First-principles data

crystal & space group & case & functional & remark & result \\
\hline
Ni$_{2}$Si & Pnma, orthorhombic & one Cl atom captured by the Ni monovacancy, most stable inequivalent Ni site, 8 Ni neighbours around Cl, a single Si moved off its own site onto an Ni site, including the vacancy formation energy, gaseous Cl$_{2}$ as Cl source, Ni removed to elemental Ni & r2SCAN & not checked against measurements & solution energy without ZPE correction 4.90 eV; ZPE-corrected solution energy 4.93 eV \\
extra Rh atom in organosilicate glass (SiCOH), CH$_{2}$ bridge fraction 25% & - & +3 charge state, Fermi level at the middle of the gap, averaged over supercells using the most stable site in each & r2SCAN+rVV10 on r2SCAN geometries & not checked against measurements; the glass is a bond-switching model & solution energy with bulk rhodium as the reference state 10.81 eV; formation energy with μ_Rh set to the energy of an isolated Rh atom 5.02 eV \\
NW & Pm$\bar{3}$m, cubic & Pd$_{\mathrm{N}}$ center & r2SCAN & not checked against measurements & E$_{sol}$(Pd) vs. bulk Pd and N$_{2}$ 4.09 eV \\
CMo & P$\bar{6}$m2, hexagonal & Pt$_{\mathrm{Mo}}$ center, element-rich limits at μ$_{i}$ = μ$_{i}$(pure element) or where a vacancy formation energy reaches zero, other compounds neglected & r2SCAN & not checked against measurements & solution energy of Pt under Mo-rich conditions, relative to bulk Pt 2.87 eV; solution energy of Pt under C-rich conditions, relative to bulk Pt 2.44 eV \\
amorphous SrTiO$_{3}$ with one added Rh atom & - & -1 charge state, Fermi level at the middle of the gap, averaged over supercells using the most stable site in each & PBEsol on r2SCAN geometries & not checked against measurements; a learned potential made the glass & solution energy with bulk rhodium as the reference state 3.12 eV; formation energy with μ_Rh set to the energy of an isolated Rh atom -3.55 eV \\
IrSi & Pnma, orthorhombic & Zn$_{\mathrm{Ir}}$ center & optB86b-vdW on r2SCAN geometries & not checked against measurements & heat of solution of zinc (references: bulk Zn and bulk Ir) 0.84 eV \\
Pd$_{2}$Si & P$\bar{6}$2m, hexagonal & Al$_{\mathrm{Pd}}$ center, lowest-energy inequivalent site, rich limits bounded by the elemental phases or spontaneous vacancy formation, competing compounds not considered & RPBE on r2SCAN geometries & not checked against measurements & solution energy of Al under Pd-rich conditions, relative to bulk Al 0.37 eV; solution energy of Al under Si-rich conditions, relative to bulk Al -0.62 eV \\
NiAl & Pm-3m & Bi on Al's site & PBEsol on r2SCAN geometries & not checked against measurements & heat of solution of bismuth (references: bulk Bi and bulk Al) 3.33 eV \\
TaSi2 & P6222 & Hf on Si's site, rich limits set by the pure elements or spontaneous vacancies, ignoring other compounds & PBEsol on r2SCAN geometries & not checked against measurements & solution energy of Hf under Ta-rich conditions, relative to bulk Hf 1.08 eV; solution energy of Hf under Si-rich conditions, relative to bulk Hf 1.95 eV \\
Al$_{2}$Au & Fm$\bar{3}$m, cubic & vanadium-on-Au substitution & r2SCAN & not checked against measurements & heat of solution of vanadium (references: bulk V and bulk Au) 3.30 eV \\
Ti2AlN & P63/mmc & In on Al's site & optB86b-vdW on r2SCAN geometries & not checked against measurements & heat of solution of indium (references: bulk In and bulk Al) 0.46 eV \\
CW$_{2}$ & P$\bar{3}$1m, trigonal & Mn$_{\mathrm{i}}$ center & PBEsol on r2SCAN geometries & not checked against measurements & E$_{sol}$(Mn) vs. bulk Mn 3.80 eV \\
amorphous Si$_{3}$N$_{4}$ with one added Sb atom & - & in the 0 charge state, mean over the most stable site of each cell & DD-PBE0 on r2SCAN geometries & not checked against measurements; a learned potential made the glass; charge or spin leaves the guest in some cells; the guest binds to a flaw of the glass in some cells & formation energy with μ_Sb set to the energy of an isolated Sb atom 0.66 eV \\
AlMo$_{3}$ & Pm$\bar{3}$n, cubic & K$_{\mathrm{Al}}$ center, element-rich limits at μ$_{i}$ = μ$_{i}$(pure element) or where a vacancy formation energy reaches zero, other compounds neglected & r2SCAN & not checked against measurements & solution energy of K under Mo-rich conditions, relative to bulk K 7.66 eV; solution energy of K under Al-rich conditions, relative to bulk K 8.68 eV \\
RuTi & Pm-3m & Pd on Ti's site & r2SCAN & not checked against measurements; may not be converged with the cell's size & heat of solution of palladium (references: bulk Pd and bulk Ti) 2.44 eV \\
amorphous TiSi2O6 & - & one CH4 molecule, at one cell's lowest site, centred 2.75 Å from the nearest atom of the undisturbed glass, closest contact H to O 2.48 Å & PBE0-D3(BJ) on r2SCAN+rVV10 geometries & not checked against measurements; a learned potential made the glass; bonds of the glass change; counted from a lower form of the glass & solution energy (relative to the free gas, negative if bound) 0.01 eV \\